Simulation summary

| compound | space group | system | method | remark | result |
|---|---|---|---|---|---|
| Ta₄AuIn₃ | P4/mmm | - | SevenNet-l3i5 (machine-learned potential) | - | elastic constant C44 41.32 GPa; ν_VRH 0.426; longitudinal wave speed c_L in a polycrystal 3.694 km/s; polycrystalline shear wave velocity 1.327 km/s; Debye characteristic temperature from elastic data 168.8 K |
| SrCaY₂Au₄Zn₄ | C2/m | -1.2% biaxial strain in the (001) plane | HISS | doubtful: the average over energy may be far from the value at the Fermi level itself, and can even change the other way | density of states N(E) averaged over approximately E_F ± 0.4 eV 0.497 states/eV per atom |
| CaBiSbF8 | Cm | - | PET-MAD-S 1.6+D3(BJ) (machine-learned potential) | - | B_0 54 GPa |
| NaLiCdO₂ | P3m1 | -3% biaxial strain in the (11-20) plane | r2SCAN | - | ε(0) 9.5 |
| Sc₂O₂S | Immm | - | r2SCAN | - | ε(0) 14.7 |
| Sc2ZrZn | P4/mmm | - | MS-B86bl | - | volume per atom 21.5 Å³ per atom |
| RuPt3 | Pmmm | on the lattice of RuIr3 | r2SCAN | - | nearest-neighbor distance averaged over all atoms 2.667 Å; mean bond length between the Pt site and its 12 nearest neighbours 2.717 Å |
| Pb3SrO4 | Cmmm | - | HSE06 | - | volume per atom 17.6 Å³ per atom |
| VCrIr₃Ni₃ | P6̄m2 | - | MACE-MPA-0 (machine-learned potential) | - | B_0 275 GPa |
| Mg₃Sc₄Ru | P4/mmm | - | PBEsol | - | formation energy -0.20 eV atom⁻¹ |
| TiTaN | P4/nmm | - | r2SCAN | - | crystal density 10.62 g cm⁻³; nearest-neighbor distance averaged over all atoms 2.101 Å; lattice parameter a 2.954 Å; length of lattice vector c 8.706 Å; mean bond length between the Ti site and its 5 nearest neighbours 2.092 Å |
| Y3GaO6 | R3 | - | PET-OMAD-S (machine-learned potential) | - | Hill-averaged shear modulus G_H 57.17 GPa; VRH Young's modulus 151.7 GPa; maximum phonon frequency at Γ (simulation cell) 600.4 cm⁻¹; enthalpy of mixing ΔH_mix from the R3̄c end members Ga₂O₃ and Y₂O₃ 53.89 meV atom⁻¹; ν_VRH 0.327; longitudinal wave speed c_L in a polycrystal 6.328 km/s |
| TiZr₅C₃ | R3 | - | r2SCAN+SOC | - | volume per atom 16.8 Å³ per atom |
| TaVMn | Imma | - | HSE06 | - | B_0 247 GPa |
| Y2ZrZn | P4mm | - | PBEsol | - | elastic constant C13 48.13 GPa; elastic constant C33 84.81 GPa; elastic constant C44 41.24 GPa; polarization-averaged intraband plasma energy 3.196 eV; unscreened plasma energy in the basal plane 3.437 eV; c-axis Drude plasma frequency 2.649 eV |
| Ge₂Sn₅Si | Cmm2 | +1.5% biaxial strain in the (001) plane | SevenNet-0 (machine-learned potential) | - | volume per atom 32.9 Å³ per atom |